Computed values

HSE06 run on cubic Y2O3 [Ia-3], interstitial S, in the lowest form on its migration path (remark: not checked against measurements) finished: charge-state +2 relaxation volume, Fermi level pinned to the valence band edge = 15.8 Å^3, defect relaxation volume in charge state +2 at EF = E_CBM = 25.1 Å^3
RPBE run on Ag [Fm-3m], Pt on Ag's site next to a vacancy of Ag, in the lowest form on its migration path (remark: a rival form or path lies close; the same calculation in PBEsol missed its lab check) finished: relaxation volume = -8.7 Å^3
DD-r2SCAN run on β-Ga2O3 [C2/m], Li on Ga's site next to Zr on Ga's site, in its lowest form at each charge (remark: not checked against measurements) finished: V_rel (q = 0) = 8.6 Å^3
r²SCAN run on zinc blende CdTe [#216], point defect Cu(i), in the most stable geometry along its diffusion pathway (remark: a rival form or path lies close; not checked against measurements) finished: charge-state +1 relaxation volume, Fermi level pinned to the valence band edge = 12.6 Å^3, defect relaxation volume in charge state +1 at EF = E_CBM = 25.4 Å^3
HSE06 run on 4H-SiC [P63mc], P on Si's site next to a vacancy of Si, in its lowest form at each charge (remark: not checked against measurements) finished: charge-state -1 relaxation volume, Fermi level pinned to the valence band edge = 0.5 Å^3, defect relaxation volume in charge state -1 at EF = E_CBM = 0.1 Å^3, change in formation energy per unit tensile biaxial strain in the (001) plane for charge state -1 with the Fermi level at the valence band maximum = 18 meV/%, strain derivative of the defect formation energy for uniaxial stress along [100] (tensile strain positive), charge state -1, EF at the VBM, minimum over defect orientations = 0 meV/%, formation energy change per unit tensile strain under [100] uniaxial stress, highest value over orientations, q = -1, EF at the valence band maximum = 21 meV/%
DD-r2SCAN run on wurtzite OZn, Ag(Zn)–Li(Zn), minimum-energy configuration at every charge state (remark: not checked against measurements) finished: V_rel (q = 0) = 3.9 Å^3, strain derivative of the formation energy in charge state 0 under tensile biaxial strain in the (001) plane = -82 meV/%, strain derivative of the defect formation energy for uniaxial stress along [100] (tensile strain positive), charge state 0, minimum over defect orientations = -52 meV/%, highest slope of formation energy vs. tensile strain among defect orientations, uniaxial stress along [100], charge 0 = -8 meV/%
r²SCAN run on hafnon (HfO4Si), N(O)–Y(Hf), minimum-energy configuration at every charge state (remark: the pair may not be bound; not checked against measurements) finished: charge-state -1 relaxation volume, Fermi level pinned to the valence band edge = 11.7 Å^3, defect relaxation volume in charge state -1 at EF = E_CBM = 7.7 Å^3
r²SCAN run on Au [#225], bound vacancy–carbon pair, C in 5-fold Au coordination (remark: rough, from a coarse k-mesh) finished: relaxation volume = 2.8 Å^3
r²SCAN run on C [#227], point defect Pt(i), in the most stable geometry along its diffusion pathway (remark: a rival form or path lies close; this method missed its lab check) finished: V_rel (q = 0) = 24.8 Å^3
r²SCAN run on Al6Re [#63], point defect Cl(i) (remark: a host atom left its site as it relaxed) finished: defect relaxation volume (224-site supercell) = 15.8 Å^3, separation between the defect atom and its nearest Al neighbour = 2.26 Å
DD-r2SCAN run on wurtzite AlN, Ti(Al)–Y(Al), minimum-energy configuration at every charge state (remark: not checked against measurements) finished: V_rel (q = 0) = 16.9 Å^3, strain derivative of the formation energy in charge state 0 under tensile biaxial strain in the (001) plane = -492 meV/%, strain derivative of the defect formation energy for uniaxial stress along [100] (tensile strain positive), charge state 0, minimum over defect orientations = -187 meV/%, highest slope of formation energy vs. tensile strain among defect orientations, uniaxial stress along [100], charge 0 = -169 meV/%
DD-r2SCAN run on hexagonal La2O3, Ge(La)–Y(La), minimum-energy configuration at every charge state (remark: not checked against measurements) finished: charge-state +1 relaxation volume, Fermi level pinned to the valence band edge = -6.2 Å^3, defect relaxation volume in charge state +1 at EF = E_CBM = -5.7 Å^3, change in formation energy per unit tensile biaxial strain in the (001) plane for charge state +1 with the Fermi level at the valence band maximum = 353 meV/%, formation energy change per unit tensile strain under [100] uniaxial stress, q = +1, EF at the valence band maximum = 68 meV/%